DFT results

## ordered Zr0.5Ti0.5N (I41/amd, tetragonal), neutral titanium-on-zirconium antisite (TiZr), 32-atom host supercell, chemical potentials taken from the elemental phases
PET-OMAD-S (machine-learned potential) results
defect formation energy: 0.03 eV

## Sr3Ag3Zn8 (C2/m, monoclinic), zinc-site gallium (GaZn) (5-fold site), 1 out of 16
HSE results
substitutional energy: -0.38 eV

## Ru2Co (P-3m1), (0001) surface, 6.3 Å film
r²SCAN results
total magnetic moment per atom: 0.55 μ_B/atom

## Mg5Ag6Al (C2/m, monoclinic), magnesium-site manganese (MnMg) (site 3 of 3), 1 out of 10
r²SCAN results
density of states N(E) averaged over approximately EF ± 0.4 eV: 0.278 states/eV per atom
spin polarisation near the Fermi level: -9.33 %
total spin magnetic moment of the cell: 4.551 μB
largest on-site spin moment: 4.433 μB